The initial uptake of bis(ethylbenzene)molybdenum after the inhibitor trimethoxy(propyl)silane (100 Pa; a full layer wherever it stays) on pristine TiN(100) against an amorphous SiO2 surface carrying 4.1 OH groups per nm² (precursor pressure of 10 Pa) was studied in transition-state theory on rev-vdW-DF2//r2SCAN+rVV10 (no better than guessing on published processes) (remark: this method missed its lab check on sticking probabilities; first steps on ideal surfaces, not a film's selectivity; one patch of a glass that a learned potential made; the limits are for a further step that takes 1 s or no time; the slab has a lower form; this approach missed its lab check on selectivity; uptake on SiO2 is rough; uptake on TiN(100) may be too high), where its lower limit of the base-10 logarithm of the rate of uptake on TiN(100) relative to that on SiO2 at 150 °C equals -0.6, its lower limit of the base-10 logarithm of the rate of uptake on TiN(100) relative to that on SiO2 at 250 °C equals -0.5, its lower limit of the base-10 logarithm of the rate of uptake on TiN(100) relative to that on SiO2 at 350 °C equals -0.4, its upper limit of log10 of the uptake rate on TiN(100) over that on SiO2 at 150 °C equals 1.8, its upper limit of log10 of the uptake rate on TiN(100) over that on SiO2 at 250 °C equals 4.1 and its upper limit of log10 of the uptake rate on TiN(100) over that on SiO2 at 350 °C equals 5.7.